With harmonic transition-state theory on r²SCAN+rVV10//rev-vdW-DF2, we obtain for the breakdown of surface-bound CHNH to adsorbed CH and NH fragments on (010)-oriented ScSi (Sc/Si surface termination, unit cell edges c < a < b) (remark: the same calculation in rev-vdW-DF2 missed its lab check on barriers) a log10 of the forward rate constant in s⁻¹ at 200 °C of 0.6, a log10 of the forward rate constant in s⁻¹ at 300 °C of 2.8, a log10 of the forward rate constant in s⁻¹ at 400 °C of 4.4 and a log10 of the reverse rate constant in s⁻¹ at 300 °C, per site at unit coverages of 0.6.
Calculations on the reaction Rh(acac)3* + O* → Rh(CH3C(O)CHC(CH2)O)(acac)2* + OH* on Rh(211) precovered with 5.6 O per nm² (1.78 nm² cell, acac: acetylacetonate) with harmonic transition-state theory on optB88-vdW//rev-vdW-DF2 (remark: the same calculation in rev-vdW-DF2 missed its lab check on clean surfaces' barriers; the layer rearranges into a higher form than its reference, and a lower one may exist; may be too fast, as any rise to the separated fragments isn't counted) yield a log10 of the forward rate coefficient in s⁻¹ per surface site at 200 °C, for unit coverages of the reactants of 0.7, a log10 of the forward rate coefficient in s⁻¹ per surface site at 300 °C, for unit coverages of the reactants of 2.6 and a log10 of the forward rate coefficient in s⁻¹ per surface site at 400 °C, for unit coverages of the reactants of 4.1.
Calculations on Al(C$_2$H$_5$)$_3$_ad → Al(C$_2$H$_5$)$_2$_ad + C$_2$H$_5$_ad on Br-precovered Al$_3$Ti(110) (Al-term., 7.1 Br_ad/nm²) (1.4 nm² cell) with harmonic transition-state theory on rev-vdW-DF2 (remark: this method missed its lab check on clean surfaces' barriers; the surface itself rearranges; the layer has a lower arrangement that the search missed; the search may have missed a lower arrangement of the layer; may include a further rebuilding of the surface; only an estimate, as no saddle converged; may be too fast, as any rise to the separated fragments isn't counted) yield a log10 of the forward rate constant in s⁻¹ at 200 °C of -3.8, a log10 of the forward rate constant in s⁻¹ at 300 °C of -1.3 and a log10 of the forward rate constant in s⁻¹ at 400 °C of 0.6.
With harmonic transition-state theory on optB88-vdW//rev-vdW-DF2, we obtain for the decomposition of SiHCl* into SiH* and Cl* over Ni/Si-terminated NiSi(010) (lattice constants ordered b < a < c) (remark: the same calculation in rev-vdW-DF2 missed its lab check on barriers; the saddle is mainly another motion than the bond's breaking) a log10 of the forward rate constant in s⁻¹ at 200 °C of 8.7, a log10 of the forward rate constant in s⁻¹ at 300 °C of 9.4, a log10 of the forward rate constant in s⁻¹ at 400 °C of 10.0 and a log10 of the reverse rate constant in s⁻¹ at 300 °C, per site at unit coverages of 7.6.
Calculations on Ru(C2H5)Cp(CO)2* → Ru(CH3CH)Cp(CO)2* + H* on Ru(10$\bar{1}$5) with 8.9 co-adsorbed CO per nm² (1.69 nm² cell) with harmonic transition-state theory on RPBE//rev-vdW-DF2 (remark: may be too fast, as any rise to the separated fragments isn't counted; the reactant is unbound in this method, so this means little) yield a log10 of the forward rate constant in s⁻¹ at 200 °C of 13.0, a log10 of the forward rate constant in s⁻¹ at 300 °C of 13.1 and a log10 of the forward rate constant in s⁻¹ at 400 °C of 13.1.
Calculations on the reaction Al(C2H5)3* + CuI* → Al(C2H5)3I* + Cu* on Al/Cu-terminated θ-CuAl2(101) with harmonic transition-state theory on optB88-vdW//rev-vdW-DF2 (remark: the same calculation in rev-vdW-DF2 missed its lab check on barriers; only an estimate, as no saddle converged) yield a log10 of the forward rate coefficient in s⁻¹ per surface site at 200 °C, for unit coverages of the reactants of -0.1, a log10 of the forward rate coefficient in s⁻¹ per surface site at 300 °C, for unit coverages of the reactants of 1.9, a log10 of the forward rate coefficient in s⁻¹ per surface site at 400 °C, for unit coverages of the reactants of 3.4 and a log10 of the reverse rate constant in s⁻¹ at 300 °C, per site at unit coverages of 3.9.
Calculations on the reaction HfCp(NH)Cl2* → Hf(HCl)CpNCl* on Hf/N-terminated HfN(100) with harmonic transition-state theory on r²SCAN+rVV10//rev-vdW-DF2 (remark: the same calculation in rev-vdW-DF2 missed its lab check on barriers; no saddle, and the path may rise further) yield a log10 of the forward rate constant in s⁻¹ at 200 °C of -20.2, a log10 of the forward rate constant in s⁻¹ at 300 °C of -14.1, a log10 of the forward rate constant in s⁻¹ at 400 °C of -9.8 and a log10(k_−1/s⁻¹), reverse step, T = 300 °C of 8.4.
Calculations on the conversion of surface-bound Al(CH$_3$)$_3$ and MoF$_5$ into surface-bound Al(CH$_3$)$_3$F and MoF$_4$ on Mo(110) with harmonic transition-state theory on rev-vdW-DF2 (remark: this method missed its lab check on barriers; only an estimate, as no saddle converged; further bonds break past the saddle) yield a log10 of the forward rate coefficient in s⁻¹ per surface site at 200 °C, for unit coverages of the reactants of 6.0, a log10 of the forward rate coefficient in s⁻¹ per surface site at 300 °C, for unit coverages of the reactants of 7.5, a log10 of the forward rate coefficient in s⁻¹ per surface site at 400 °C, for unit coverages of the reactants of 8.5 and a log10 of the reverse rate constant in s⁻¹ at 300 °C, per site at unit coverages of 3.0.
Calculations on the reaction Si2Cl6* → 2 SiCl3* on Si-terminated tetragonal MoSi2(112) precovered with 3.2 N(CH3)2 per nm² (1.24 nm² cell) with harmonic transition-state theory on optB88-vdW//rev-vdW-DF2 (remark: the same calculation in rev-vdW-DF2 missed its lab check on clean surfaces' barriers; DFT didn't follow the whole path; may be too fast, as any rise to the separated fragments isn't counted; further bonds break past the saddle) yield a log10 of the forward rate constant in s⁻¹ at 200 °C of -6.0, a log10 of the forward rate constant in s⁻¹ at 300 °C of -3.0, a log10 of the forward rate constant in s⁻¹ at 400 °C of -0.9 and a log10 of the reactive uptake coefficient at 300 °C, excluding site blocking by the layer of -13.2.
With harmonic transition-state theory on rev-vdW-DF2, we obtain for loss of one CH$_3$CH(CH$_3$)O ligand from adsorbed Ti(CH$_3$CH(CH$_3$)O)4 to give adsorbed Ti(CH$_3$CH(CH$_3$)O)3 and adsorbed CH$_3$CH(CH$_3$)O on Si-terminated TiSi$_2$(111) in the C54 structure, carrying 4.4 I per nm² (1.82 nm² cell) (remark: this method missed its lab check on clean surfaces' barriers; the surface itself rearranges; the layer rearranges into a higher form than its reference, and a lower one may exist; only an estimate, as no saddle converged; may be too fast, as any rise to the separated fragments isn't counted) a log10 of the forward rate constant in s⁻¹ at 200 °C of 1.1, a log10 of the forward rate constant in s⁻¹ at 300 °C of 2.5 and a log10 of the forward rate constant in s⁻¹ at 400 °C of 3.4.
With harmonic transition-state theory on optB88-vdW//rev-vdW-DF2, we obtain for CC(O)O* → CO$_2$* + C* on Ir(100) (remark: the same calculation in rev-vdW-DF2 missed its lab check on barriers) a log10 of the forward rate constant in s⁻¹ at 200 °C of 7.9, a log10 of the forward rate constant in s⁻¹ at 300 °C of 8.9, a log10 of the forward rate constant in s⁻¹ at 400 °C of 9.7 and a log10 of the reverse rate constant in s⁻¹ at 300 °C, per site at unit coverages of 5.4.
Calculations on the formation of Al(CH$_3$CH(CH$_2$)CH$_3$)F* and F* from Al(CH$_3$CH(CH$_2$)CH$_3$)F$_2$* on the NiAl(100) surface terminated by aluminum with harmonic transition-state theory on r²SCAN+rVV10//rev-vdW-DF2 (remark: the same calculation in rev-vdW-DF2 missed its lab check on barriers) yield a log10 of the forward rate constant in s⁻¹ at 200 °C of 7.5, a log10 of the forward rate constant in s⁻¹ at 300 °C of 8.5, a log10 of the forward rate constant in s⁻¹ at 400 °C of 9.2, a log10 of the reverse rate constant in s⁻¹ at 300 °C, per site at unit coverages of 9.0 and a log10 of the reactive sticking coefficient at 300 °C of 0.0.